DFT results

[r2SCAN] ZrPo [P63/mmc] (remark: doubtful: the average over energy may be far from the value at the Fermi level itself, and can even change the other way): DOS within ~0.2 eV of E_F = 0.270 states/eV per atom
[r2SCAN] CoOs4Hf5 [#123], biaxial ε_∥ = +3%, (001) plane (remark: doubtful): DOS within ~0.2 eV of E_F = 0.300 states/eV per atom